triclinic HfZr3S4Se4 (#1), P-for-S substitution (site 2 of 4), substitution level 1/8; r²SCAN+D3(BJ); unit-cell parameter a: 3.722 Å; unit cell dimension b: 6.435 Å; c lattice constant: 12.47 Å; ⟨d_NN⟩ (dopant site, 3-fold coordination): 2.579 Å; relative change in volume per atom: -1.266 %
tetragonal Ti4IrAg (#123); r²SCAN; unit-cell parameter a: 3.021 Å; c lattice constant: 10.72 Å; ρ: 8.342 g/cm³; mean nearest-neighbor separation: 2.752 Å; average distance d_avg from Ag to the 12 nearest atoms: 2.933 Å
tetragonal TiCo4Ge6 (#121); r²SCAN; unit-cell parameter a: 6.097 Å; c lattice constant: 8.494 Å; ρ: 7.568 g/cm³; mean nearest-neighbor separation: 2.322 Å; smallest interatomic separation: 2.271 Å
cubic Au3Cu (#221), Pd-for-Cu substitution, 12.5% Pd-doped; r²SCAN; unit-cell parameter a: 4.019 Å; ⟨d_NN⟩ (dopant site, 12-fold coordination): 2.871 Å; relative change in volume per atom: 0.609 %
monoclinic V2O5 (#12), Cl-for-O substitution (3-fold site), substitution level 1/20; r²SCAN; unit-cell parameter a: 11.41 Å; unit cell dimension b: 3.639 Å; c lattice constant: 4.553 Å; ⟨d_NN⟩ (dopant site, 3-fold coordination): 2.427 Å; relative change in volume per atom: 5.887 %
cubic CaSiO3 perovskite; HSE06; unit-cell parameter a: 3.567 Å; ρ: 4.249 g/cm³; mean nearest-neighbor separation: 1.931 Å; average distance d_avg from Si to the 6 nearest atoms: 1.784 Å [expt.: density = 4.2 g/cm³ (cubic perovskite, 298 K)]
Sb2AsS2 (C2/m), Zn substituting for S (3-fold site), 12.5% Zn; HSE06+D3; unit-cell parameter a: 10.94 Å; unit cell dimension b: 3.964 Å; c lattice constant: 12.78 Å; ⟨d_NN⟩ (dopant site, 3-fold coordination): 2.670 Å; relative change in volume per atom: 3.396 %
orthorhombic Ti2VGe6 (#21); r²SCAN; unit-cell parameter a: 4.861 Å; unit cell dimension b: 8.449 Å; c lattice constant: 6.705 Å; ρ: 7.024 g/cm³; mean nearest-neighbor separation: 2.624 Å; smallest interatomic separation: 2.618 Å
monoclinic Pt2SSe2Te (#4); r²SCAN+rVV10; unit-cell parameter a: 5.686 Å; unit cell dimension b: 8.542 Å; c lattice constant: 5.877 Å; β (conventional cell): 90.78 °
Ti3SnO8 (P2), Cl substituting for O (site 2 of 4), 1 in 32; r²SCAN; unit-cell parameter a: 4.632 Å; unit cell dimension b: 5.623 Å; c lattice constant: 5.028 Å; ⟨d_NN⟩ (dopant site, 3-fold coordination): 2.366 Å; relative change in volume per atom: 2.478 %
monoclinic SnS2 (#12); r²SCAN+D3(BJ); unit-cell parameter a: 6.336 Å; unit cell dimension b: 3.660 Å; c lattice constant: 17.96 Å; ρ: 4.405 g/cm³; mean nearest-neighbor separation: 2.568 Å; average distance d_avg from S to the 3 nearest atoms: 2.569 Å [expt.: SnS2 (hexagonal, P-3m1): density = 4.5 g/cm³]
delafossite CuAlO2 (R-3m); r²SCAN; unit-cell parameter a: 2.845 Å; c lattice constant: 16.94 Å [expt.: a = 2.864, c = 16.95 Å (rhombohedral)]
monoclinic LaCrOSe2 (#12); r²SCAN; unit-cell parameter a: 11.83 Å; unit cell dimension b: 3.890 Å; c lattice constant: 8.335 Å; ρ: 6.321 g/cm³; mean nearest-neighbor separation: 2.355 Å; β (conventional cell): 90.16 °
chalcopyrite CdGeP2 (I-42d), Bi substituting for P, 1 in 16; r²SCAN; unit-cell parameter a: 5.816 Å; c lattice constant: 10.92 Å; ⟨d_NN⟩ (dopant site, 4-fold coordination): 2.727 Å; relative change in volume per atom: 2.765 %
trigonal ordered InSe0.75S0.25 (#156); r²SCAN+D3(BJ); unit-cell parameter a: 3.987 Å; c lattice constant: 16.72 Å
CdHg2SeTe2 (I-4m2); r²SCAN; unit-cell parameter a: 4.560 Å; c lattice constant: 19.28 Å
orthorhombic CdHg2Te3 (#25); r²SCAN; unit-cell parameter a: 4.647 Å; unit cell dimension b: 13.95 Å; c lattice constant: 6.561 Å
hexagonal ordered Hf0.5Zr0.5N (#187), W-for-Zr substitution, substitution level 1/9; r²SCAN; unit-cell parameter a: 3.144 Å; c lattice constant: 5.469 Å; ⟨d_NN⟩ (dopant site, 6-fold coordination): 2.216 Å; relative change in volume per atom: -1.128 %
Sc7AlN8 (Pmmm), O substituting for N (site 1 of 4), 1 in 16; r²SCAN; unit-cell parameter a: 3.152 Å; unit cell dimension b: 6.301 Å; c lattice constant: 8.864 Å; ⟨d_NN⟩ (dopant site, 6-fold coordination): 2.276 Å; relative change in volume per atom: -0.193 %
beta-LiAlH4, Zn-for-Al substitution, 10% Zn-doped; r²SCAN; unit-cell parameter a: 4.511 Å; c lattice constant: 10.51 Å; ⟨d_NN⟩ (dopant site, 4-fold coordination): 1.644 Å; relative change in volume per atom: -0.197 %
CaHBr2 (P-1); HSE06; unit-cell parameter a: 4.288 Å; unit cell dimension b: 7.430 Å
tetragonal TiS2 (#141), P-for-S substitution, substitution level 1/32; PBEsol; unit-cell parameter a: 6.781 Å; c lattice constant: 9.652 Å; ⟨d_NN⟩ (dopant site, 3-fold coordination): 2.445 Å; relative change in volume per atom: -0.047 %
trigonal Al6P5Sb (#156); r²SCAN; unit-cell parameter a: 3.946 Å; c lattice constant: 19.41 Å
MoB3 (R-3m), S substituting for B, 1 in 24; r²SCAN; unit-cell parameter a: 5.233 Å; c lattice constant: 9.549 Å; ⟨d_NN⟩ (dopant site, 3-fold coordination): 1.879 Å; relative change in volume per atom: 3.199 %